Simulation summary

SevenNet-0 (machine-learned potential) run on Mn2FeSn3 (space group Cmmm) finished: G_VRH = 38.99 GPa, E_Hill = 102.1 GPa, Poisson's ratio (Hill) = 0.310, longitudinal wave velocity of the polycrystalline aggregate = 4.286 km/s, polycrystalline transverse sound velocity = 2.250 km/s, Debye temperature Θ_D from the average sound velocity = 282.0 K
GW (G₀W₀@r²SCAN) run on BePbS2 (space group C2/m) finished: theoretical lowest direct bandgap = 1.567 eV
PET-OMat-S (machine-learned potential) run on Sn3SiO8 (space group Immm) finished: G_VRH = 88.41 GPa, E_Hill = 228.2 GPa, Poisson's ratio (Hill) = 0.290, longitudinal wave velocity of the polycrystalline aggregate = 6.949 km/s, polycrystalline transverse sound velocity = 3.776 km/s, Debye temperature Θ_D from the average sound velocity = 556.8 K
MACE-MPA-0 (machine-learned potential) run on BaB2PbO6 (space group R-3) finished: bulk elastic modulus = 83 GPa
PBEsol run on Hf3TaCN3 (space group Pmm2) finished: G_VRH = 178.5 GPa, E_Hill = 444.4 GPa, Poisson's ratio (Hill) = 0.245, longitudinal wave velocity of the polycrystalline aggregate = 6.120 km/s, polycrystalline transverse sound velocity = 3.557 km/s, Debye temperature Θ_D from the average sound velocity = 523.0 K
HISS run on B2Al2NAs3 (space group C2) finished: reciprocal of the direction-averaged inverse hole effective mass = 0.288 m0
PBEsol run on Ba2Ra4As3I3 (space group P-1) (remark: doubtful) finished: effective mass of electrons = 0.44 m0
MACE-MPA-0+D3(BJ) (machine-learned potential) run on AgCu3O2 (space group P2) finished: lowest optical phonon frequency at Γ (imaginary shown as negative) = 26.25 1/cm